Calculated properties

MgHfIr2Sb2 (space group P-4m2, #115) by r²SCAN => formation energy from the elements -0.72 eV per atom
GaAlN2 (space group R3m), (01-18) surface by r2SCAN+rVV10 => ionization potential (semilocal DFT) 6.10 eV, semilocal electron affinity χ = E_vac − E_C 2.74 eV
Zr2CuSbP2 (space group R3m) by r²SCAN => net magnetic moment μ 0.00 μB per atom
silicon grown at 1200 °C under a hydrogen partial pressure of 10^−6 bar with boron and tin concentrations of 10^19.92 and 10^20 cm⁻³ respectively by VASP (PBEsol) (remark: in holes, at the solubility limit) => log₁₀ of the upper limit on doping in cm⁻³ 20.24
Th2AsTe2 (space group Cmcm) by r²SCAN => average volume per atom 31.8 Å³ per atom
TiN: the TiN(001) surface with 1 Cl and 2 O added, and 1 N removed, structure d55cfc by our DFT code (PBEsol) => energy relative to the initial configuration -6.04 eV
RhTe (space group P63/mmc, #194) by r²SCAN => net magnetic moment μ 0.00 μB per atom
(100) Ba2ZnSb2 surface (space group Ibam, #72) by PET-MAD => energy of the NH3 dissociation transition state, optimised and evaluated with a machine-learned interatomic potential 0.87 eV, adsorption energy of intact NH3 from a machine-learned potential, with geometries optimized by the same potential -0.61 eV, dissociative adsorption energy of NH3 with fragments on neighboring sites, relaxed and evaluated with a machine-learned potential 0.32 eV
Y2O2(SeO3) (space group Pnma, #62) by HSE06 => calculated band gap 5.44 eV
Pd3US4 (space group Pm-3n) by r2SCAN+rVV10 => net magnetic moment μ 0.31 μB per atom
Ir5InGa4 (space group P4/mmm), (001) surface by r²SCAN => specific surface energy 1.29 J m-2
Cs2LiAlCl6 (space group P-3m1, #164) by r2SCAN+rVV10 => average volume per atom 26.1 Å³ per atom